DFT results

At the r2SCAN+SOC level, CdAl2O4 (space group Imma) shows a hole mass (harmonic mean over directions) of 1.141 m_e.

According to DFT-r2SCAN, ZnAl₄As₄S (space group R3m) (biaxially strained by -3.6% in the (0001) plane) has a computed smallest direct gap of 1.852 eV.

At the TPSSh level, AlH2Br (space group C2/m) shows a computed smallest direct gap of 5.574 eV.

According to PET-OMat-S (machine-learned potential), CoNi₄ (space group Immm) has a formation energy of 0.00 eV per atom.

According to DFT-PBEsol, Rb₂AuBi (space group Cmcm) has a mean electron effective mass of 0.20 electron masses.

At the MS0 level, CoPt₂Pd₅ (space group I4/mmm) (remark: doubtful) shows a net magnetic moment of 0.54 μB per atom.

At the DFT (LDA) level, Ga₂Al₄P₃Sb₃ (space group P4̄m2) (remark: doubtful: it includes the strain energy of another functional's geometry) shows a formation energy of -0.26 eV per atom.

According to SevenNet-l3i5 (machine-learned potential), Fe5MnPt6 (space group Immm) (remark: not the ground state) has a formation energy of -0.23 eV per atom.

According to HSE06+D3(BJ), C6H6BrN (space group P21/m) (at 3 GPa) has a computed band gap of 4.61 eV.

According to DFT-r2SCAN, MgIr₂CoC (space group P4/mmm) has an elastic constant C13 of 107.4 GPa, an elastic constant C33 of 310.6 GPa, an elastic constant C44 of 64.56 GPa, a largest spin moment on one atom of 1.616 μB, a Poisson's ratio (Hill average) of 0.292 and a longitudinal speed of sound in a polycrystal of 5.403 km/s.

According to WC, TiNiCo₂ (space group P4/mmm) (7.5 GPa) has a density of states within about 0.2 eV of the Fermi level of 1.076 states/eV per atom, a mean Fermi velocity of 2.306 10⁵ m/s, a spin polarisation near the Fermi level of -19.67 % and a largest spin moment on one atom of 0.688 μB.

At the SevenNet-l3i5 (machine-learned potential) level, ordered Cd₀.₂₅Hg₀.₅Zn₀.₂₅Te (space group I4̄) (remark: without LO-TO splitting) shows a highest zone-center phonon frequency of 162 cm⁻¹.

According to DFT-PBEsol, CoCu2Sb8 (space group P-1) has a volume of 23.5 Å³ per atom.

According to DFT-r2SCAN, ScTiCu₂Si₂ (space group P2₁/m) has a density of states within about 0.4 eV of the Fermi level of 0.485 states/eV per atom.

At the r2SCAN+D3(BJ) level, C₄Cl₆ (space group C2/m) shows a computed smallest direct gap of 4.603 eV.

According to DFT-HSE06, SnBi2ZrO6 (space group R3) has a lattice constant a of 6.037 Å, a lattice constant c of 14.60 Å and a density of 7.825 g/cm³.